Computed values

We ran r²SCAN+rVV10 on C16H26N2S2 (P-1, triclinic) and found that its effective electron mass at 14° to the b* axis is 2.0 m_e, its m_e* at 16° from a is 7.2 m_e and its electron effective mass in a direction tilted 12 degrees from the perpendicular to the ab plane is 18 m_e.